| crystal | system | theory | magnesium-25 quadrupole coupling constant eQV_zz/h [MHz] | EFG asymmetry (Vxx − Vyy)/Vzz | site spin magnetisation (Voronoi-cell integration) [electrons] | s-projected spin magnetization within the atom's PAW sphere [electrons] | p contribution to the site's PAW-sphere spin magnetisation [electrons] | d contribution to the site's PAW-sphere spin magnetisation [electrons] |
|---|---|---|---|---|---|---|---|---|
| MgO | Fe_Mg, charge +2, spin 2, about D4h symmetry, nucleus: Mg with 6 O at 2.06 to 2.16 Å, 4.25 Å from the atom with the most spin, mean of 2 alike | hybrid DFT (HSE06) | 2.05 | 0.00 | 0.006 | 0.001 | 0.001 | 0.001 |